Calculations on a shorted capacitor of polar (Pca21) Hf0.5Zr0.5O2 (001) between W(110) electrodes (8 cation planes thick, ordered alloy, bcc W strained to fit the film, abrupt single-domain model, polarization counted from cubic fluorite, polarized from bottom to top, with one added H atom between cation planes 2 and 3 from the bottom, one per 79 Å², neutral cell) with r2SCAN+rVV10 (remark: not checked against measurements) yield an incorporation energy of the added H relative to H2 at 0 K, uncorrected of 1.12 eV, a number of electrons donated by the defect to the bottom electrode's own atoms (Bader analysis) of 0.17, an electrons transferred from defect to top-electrode atoms (Bader) of 0.05 and a Bader charge of the added H of 0.59 e.
Calculations on an MFM capacitor at V = 0 (film: Pca21 Hf0.5Zr0.5O2 (001), both electrodes: TiN (111) with Ti termination) (8 cation planes thick, ordered alloy, rock-salt TiN strained to fit the film, abrupt single-domain model, polarization counted from cubic fluorite, polarized from bottom to top, with one added H atom between cation planes 5 and 6 from the bottom, one per 79 Å², neutral cell) with LDA on r2SCAN+rVV10 geometries (remark: not checked against measurements; the film became distorted at an interface) yield an incorporation energy of the added H relative to H2 at 0 K, uncorrected of -0.13 eV.